Simulation summary

silver(I) chloride (AgCl) (P6_3mc, #186), (10-10) surface, 3.6 Å film by PBE → calculated direct band gap 1.854 eV [expt.: bulk AgCl (phase not stated): smallest direct gap 5.46 eV (4.2 K, exciton peak plus binding energy, optical absorption)]
Cu3Sn (100) (Pmmn, #59), 4.3 Å film by r2SCAN (remark: doubtful: it includes the strain energy of another functional's geometry) → surface energy γ 1.06 J m-2
Y2STe2 (Amm2) by LDA → lattice constant a 9.612 Å, cell length b 4.384 Å, c lattice constant 7.584 Å, crystal density 4.833 g cm⁻³, nearest-neighbor distance averaged over all atoms 2.843 Å, mean bond length at the S site for 3-fold coordination 2.529 Å
La2Zn6Sn3 (P-62m, #189) by vdW-DF2 → density of states N(E) averaged over approximately E_F ± 0.4 eV 0.364 states/eV per atom
hafnium oxysulfide (HfOS) (P2_13, #198) by PBE (remark: doubtful: it includes the strain energy of another functional's geometry) → E_f -2.56 eV atom⁻¹
ScY2AlO6 (11-20) (P-6m2, #187), 5.3 Å film by r2SCAN → nearest-neighbor distance averaged over all atoms 1.962 Å, z_max − z_min of the slab's atomic positions 3.625 Å, shortest nearest-neighbor distance 1.761 Å
PdNb2S6 (C2/m, #12), 2D sheet, 2 layers by rev-vdW-DF2 → cleavage energy E_cl 0.40 J m-2
HfZr3CN3 (R3m, #160), neutral point defect Hf_Zr (site 3 of 3), 32-atom cell by PBEsol → density of states N(E) averaged over approximately E_F ± 0.4 eV 0.264 states/eV per atom
ZrSn2S6, Sb substituting for Sn in a sheet, 1 in 6 by HSE06 → ionization energy 6.12 eV
In2AlPAs2 (010) (Cm, #8), 6.3 Å film by PBE → nearest-neighbor distance averaged over all atoms 2.482 Å, z_max − z_min of the slab's atomic positions 4.826 Å, shortest nearest-neighbor distance 2.333 Å
bulk Janus 3R-MoSSe, 2D sheet, 3 layers by MACE-MPA-0+D3(BJ) (machine-learned potential) → cleavage energy E_cl 0.58 J m-2
Co3NiSi8 (Cmmm, #65), neutral point defect V_Co (site 1 of 2), 24-atom cell by r2SCAN → density of states N(E) averaged over approximately E_F ± 0.4 eV 0.242 states/eV per atom
Al6SbAs5 (10-10) (P31m, #157), 12.2 Å film by HSE06@PBE → calculated direct band gap 2.086 eV
baddeleyite-type TiO2 (P21/c), (100) surface, 14.1 Å film by PBE → ionization energy 7.60 eV [expt.: TiO2 (anatase, I41/amd): ionisation energy 7.3 eV (valence band maximum relative to vacuum)]
CaSrO4 (I422), (100) surface, 7.3 Å film by PBEsol → electron affinity (EA) 1.29 eV
Sr2MgB2S6 (100) (C2/m, #12), 4.8 Å film by PBEsol → electron affinity (EA) 2.42 eV